WO3 (space group P-421m) by PET-OMat-S (machine-learned potential) (remark: doubtful) -> lowest ω_opt(Γ) (< 0 if imaginary) -31.13 cm⁻¹
TaTi3Si4 (space group Pm) by DFT-r2SCAN -> V/N 14.8 A^3/atom
FrRbSe2S2 (space group No. 12) by DFT-r2SCAN (remark: doubtful: it relaxed to a cell whose proportions differ from the given one's by over 8%) -> formation energy per atom -0.69 eV per atom
KYLuF7 (space group No. 38) by AK13 -> average high-frequency dielectric constant 1.983, zero-frequency electronic refractive index (directional average) 1.408